monoclinic hafnium oxide, Li–Ba complex (Liᵢ–Ba_Hf), charge 0, spin 1/2, about C1 symmetry, nucleus: Li with 4 O at 1.82 to 1.96 Å and 3 Hf at 2.63 to 2.72 Å, part of the defect, 2.88 Å from the atom with the most spin
functional: HSE
remark: this charge is never the stable one
⁷Li principal hyperfine coupling constant of smallest magnitude: 1.65 MHz
intermediate-magnitude principal value of the ⁷Li hyperfine tensor: -2.59 MHz
⁷Li principal hyperfine coupling constant of largest magnitude: -3.66 MHz